W2Fe5SiB2 (space group P4/mbm), V(Fe)×, Fe-rich growth conditions, 2c site at fractional coordinates (0, 0.5, 0.5) | r2SCAN | formation energy: 1.1 eV
Bi2InCrO6(10-1) slab (space group P2_1/c), terminated by O over O | r2SCAN+U | outer atoms move out from slab middle (O): -0.29 Å